Calculated properties

| Crystal | Space group | Case | Method | Remark | Result | experimental value |
|---|---|---|---|---|---|---|
| Nb2 Pd9 Pt1 | P4/mmm | neutral Pd vacancy defect (site 3 of 4), relative to the pure elements, supercell of 24 atoms | r2SCAN+SOC | doubtful: it includes the strain energy of another functional's geometry | formation energy 2.04 eV | - |
| PdNiAuIn2 | P3m1 | - | HISS | - | density of states within about 0.2 eV of the Fermi level 0.336 states/eV per atom | - |
| Bi1 K1 Se2(11-20) | R3m | 4.2 Å thick film | GGA-PBEsol | - | ionization potential 4.61 eV | - |
| Ca6 Ge1 O8 | Fm-3m | neutral Ca vacancy defect, calculated in a cell of 30 atoms | HSE06 | - | theoretical widest gap near the Fermi level 3.025 eV; theoretical gap between filled and empty levels 0.421 eV; net spin moment of the cell 2 μB; largest spin moment on one atom 0.605 μB | - |
| Al4CN2O | I-42m | neutral C-on-N antisite, 40-atom cell | r²SCAN | - | mean outward shift of the defect site's first shell of neighbours 0.049 Å; largest shift of a host atom 0.069 Å | - |
| ZrIrIn5 | P4/mmm | neutral Zr-on-In antisite (12-fold site), 28-atom cell, from the pure elements | vdW-DF-C09 | doubtful: it includes the strain energy of another functional's geometry | formation energy -0.42 eV | - |
| Ca2SnO4 | Pbam | Ir substituting for Sn, 1 in 4 | HSE06 | doubtful | theoretical widest gap near the Fermi level 1.826 eV | undoped Ca2SnO4 (Pbam): band gap = 5.05 eV |
| Mn1 O4 Ti1(001) | P2/c | 9.7 Å thick film | HISS | not the ground state | largest spin moment on one atom 2.732 μB | - |
| Ir4 La1 Se8 | R-3m | Br-on-Se substitution (site 1 of 2), sublattice concentration 1/16 | r²SCAN | - | lattice constant a 7.590 Å; lattice constant c 18.64 Å; mean distance from the doped site to its 3 nearest neighbours 2.661 Å; change in volume per atom 0.482 % | - |
| C1 Ge6 Si5 Sn2 | P1 | - | GGA-PBEsol | - | lattice constant a 3.885 Å; lattice constant b 8.777 Å; lattice constant c 9.539 Å | - |
| As1 Ca6 Cu6 P3 Sb2 | P-6 | - | PET-OMAD-S (machine-learned potential) | - | volume 18.4 Å³/atom | - |
| AuAg4Al | Cmmm | - | r²SCAN | - | volume 16.9 Å³/atom | - |